Within HSE06 hybrid DFT, Ti-site Cu (CuTi) in tetragonal SrTiO3 (total magnetic moment 1 μB for q = +2 and 0 μB for q = +1) (remark: a lower electronic state was found; depends on the cell's size; may include a distortion of the host itself; such values missed their lab check) is found to have a 1D effective phonon energy ħΩ, charge +2, +2/+1 CCD of 31 meV, a relaxation energy in charge state +1, from the equilibrium geometry of charge state +2 of 1.57 eV, a Huang–Rhys factor for lattice relaxation after the charge-state change +2 → +1, evaluated in charge state +1 of 41, a 1D effective phonon energy ħΩ, charge +1, +2/+1 CCD of 34 meV and a full width at half maximum of the emission band at 0 K for electron capture at charge +2 of 0.65 eV.
Within HSE06 hybrid DFT, Zr-site Sn (SnZr) in baddeleyite (ZrO2) (total magnetic moment 1 μB for q = +1 and 0 μB for q = 0) (remark: such values missed their lab check) is found to have a 1D effective phonon energy ħΩ, charge +1, +1/0 CCD of 31 meV, a relaxation energy in charge state 0, from the equilibrium geometry of charge state +1 of 1.23 eV, a Huang–Rhys factor for lattice relaxation after the charge-state change +1 → 0, evaluated in charge state 0 of 31, a 1D effective phonon energy ħΩ, charge 0, +1/0 CCD of 35 meV and a full width at half maximum of the emission band at 0 K for electron capture at charge +1 of 0.56 eV.
The Al–Li complex (AlGa–LiGa) in wurtzite GaN (P63mc, hexagonal) (total magnetic moment 3 μB for q = +1 and 2 μB for q = 0) was studied in r2SCAN meta-GGA (remark: the same atoms are lower as another defect; the spin is unsure; one charge would lose its carrier to a band; such values missed their lab check), where its 1D effective phonon energy ħΩ, charge +1, +1/0 CCD equals 26 meV, its relaxation energy in charge state 0, from the equilibrium geometry of charge state +1 equals 0.24 eV, its Huang–Rhys factor for lattice relaxation after the charge-state change +1 → 0, evaluated in charge state 0 equals 4.3 and its 1D effective phonon energy ħΩ, charge 0, +1/0 CCD equals 38 meV.